First-principles data

- MnSbSe4 (space group P2/m): r2SCAN+rVV10 elastic constant (C46) -5.4 GPa